Computed values

Ca₂LaNbO₆ (R3), +1% isotropic strain within the (0001) plane / PBEsol / lowest optical phonon frequency at Γ (imaginary shown as negative): 132.8 cm⁻¹ / average electronic part of the relative permittivity: 4.545 / directionally averaged long-wavelength refractive index: 2.132 / Δn (n_e − n_o): -0.059
ordered MoS₀.₅Se₀.₅Te (Pm), fixed Ti₂SSeTe₂ cell / r2SCAN+rVV10 / lowest optical phonon frequency at Γ (imaginary shown as negative): 97.01 cm⁻¹